crystal & case & method & remark & thermodynamic charge-state transition energy (+2/+1) from the valence band top of In0.5Ga0.5As [eV] \\
\hline
As-on-Ga substitution close to the Al2O3/In0.5Ga0.5As(001) interface, In0.5Ga0.5As cation-terminated & d = 3.1 Å from interface 1 on the In0.5Ga0.5As side, upper In0.5Ga0.5As (001) face with cation termination contacting Al2O3, 4×As coordination & TASK & one site in one model; the same calculation in HSE06 missed its lab check & 0.14 \\